As4 Ge1 Te7 (space group P3̄m1) by r²SCAN+rVV10 -> density ρ 6.28 g/cm³, energy relative to competing phases 19 meV/atom, cohesion energy 2.80 eV/atom
Al3 Ga1 Ni4 (space group Im3̄m) by r²SCAN -> density ρ 6.82 g/cm³, energy relative to competing phases 14 meV/atom, cohesion energy 4.62 eV/atom, DOS at EF 0.39 per eV per atom
stibiotantalite (TaSbO₄) by r²SCAN -> density ρ 7.48 g/cm³, energy relative to competing phases -37 meV/atom, cohesion energy 6.03 eV/atom; vs measured: density = 7.5 g/cm³ (stibiotantalite)
N24 Re10 Ta5 Ti1 (space group C2) by r²SCAN -> density ρ 11.88 g/cm³, cohesion energy 6.41 eV/atom, DOS at EF 0.214 per eV per atom
HfNi2Pt (space group P4/mmm) by r²SCAN -> density ρ 14.73 g/cm³, energy relative to competing phases 7 meV/atom, cohesion energy 6.08 eV/atom, DOS at EF 0.18 per eV per atom
La2MgTiO6 (space group P21/c) by r²SCAN+U -> density ρ 6.05 g/cm³, energy relative to competing phases -32 meV/atom
Au1 Bi7 Cu8 P16 Se48 (space group C2) by HSE06+D3 -> density ρ 5.65 g/cm³, energy relative to competing phases 12 meV/atom
As32 Ge1 Si8 Sn8 Zn15 (space group P4̄) by r²SCANh -> density ρ 5.11 g/cm³, energy relative to competing phases 39 meV/atom